DFT results

a Si dangling bond (backed by three O) with P in place of the Si near the interface of SiO2 on Si0.5Ge0.5(001) strained to Si, 3.2 Å into the amorphous SiO2 from interface 2 / HISS (remark: one site in one model; not checked against measurements) / passivation reaction energy (negative if exothermic) exchanging atoms with black P and Si (Fermi level at mid-gap of Si0.5Ge0.5) 1.00 eV